Calculations on K2USi6O15 in #15 with r2SCAN+U yield a site moments (U) of 1.67 μB.
With r2SCAN meta-GGA, we obtain for V3Co3Ga2 in Pn-3m a site moments (Co) of 1.04 μB.
With r2SCAN meta-GGA, we obtain for Ca2UPuP4 in P2/m a site moments (U) of 1.64 μB and a site moments (Pu) of 4.49 μB.
With r2SCAN+U, we obtain for K2MnVF6 in #225 a site moments (Mn) of 4.23 μB and a site moments (V) of -2.24 μB.
Calculations on RhF4 in #43 with r2SCAN meta-GGA yield a site moments (Rh) of 0.51 μB.
Calculations on CrP4O11 in #14 with r2SCAN+U yield a site moments (Cr) of 3.15 μB.
With r2SCAN+U, we obtain for ZnVO3 in P-1 a site moments (V) of 0.74 μB.
With r2SCAN+U, we obtain for Am2Ti3O8 in #12 a site moments (Am) of 5.76 μB.